DFT results

formula, space group, functional, mean imaginary part of the interband dielectric function from 800 to 2500 nm
tetragonal Sn₄Zn₃ScSr₂, "P-4m2, no. 115", r2SCAN, 17
orthorhombic IrY₂Sb, "Amm2, no. 38", r2SCAN, 27
hexagonal PbCuEr, "P6₃mc, no. 186", r2SCAN, 13
tetragonal GaRu₄Zr₅, "P4/mmm, no. 123", r2SCAN, 44
tetragonal AuRhZr, "I4mm, no. 107", r2SCAN, 27
monoclinic Pt₅Ba₂Si₄, "C2/m, no. 12", r2SCAN, 23
rhombohedral GaAgCu₂Sc₄, "R-3m, no. 166", r2SCAN, 13
tetragonal Be₁₂Au, "I4/mmm, no. 139", r2SCAN, 27
trigonal Ta₃C₂, "P-3m1, no. 164", r2SCAN, 44
ScNbNi4Al2, P4/mmm, r2SCAN, 27
tetragonal Ga₂InAg₉, "P4/mmm, no. 123", r2SCAN, 27
Ca2Ru12P7, P-6, r2SCAN, 38